Q: What does r2SCAN+SOC + Boltzmann transport with a constant mean free path give for Pd5Al3 (space group No. 55) (r2SCAN structure, axes c < a < b) (remark: the same calculation in r2SCAN missed its lab check)?
A: The apparent Hall density at T = 295 K based on the magnitude of the average RH is 1.51 ×10²² cm⁻³ and the Hall mobility μH at 295 K per nanometer of mean free path is 2.33 cm²/Vs.

Q: What does LAK on r2SCAN geometries give for an O atom (bonded to 1 In and 2 Ga at 1.84 to 2.16 Å) in amorphous InGaZnO4 (a-InGaZnO4) (defect-free, quenched sample 6) (remark: such values missed their lab check; a learned potential made the glass)?
A: The ¹⁷O quadrupole coupling C_Q (eQV_zz/h) is 3.62 MHz.

Task: estimate the r2SCAN+rVV10 result for HF/hydroxylated Y2O3(111) (bixbyite, 1.0 HF per nm² adsorbed on a surface with 3.1 bridging OH per nm²) (1.94 nm² cell).
Answer: mean Bader charge of added H bonded to 1 O 0.55 e and mean length of the H-O bonds formed by added H with O coordination number 1 0.960 Å

Q: What does r2SCAN give for substitutional Mn on the Ti site (Mn_Ti) in TiSi2 (space group No. 70) (with a the shortest axis and c the longest) (remark: not checked against measurements; it's magnetic in only some functionals)?
A: The ΔEf relative to the most stable Mn site (Ti-rich limit set by E_f = 0 for a native defect) is 0.97 eV, the ΔEf relative to the most stable Mn site (Si-rich limit set by E_f = 0 for a native defect) is 0.00 eV and the formation energy above that of the most favorable Mn site, for chemical potentials at the middle of their allowed range is 0.00 eV.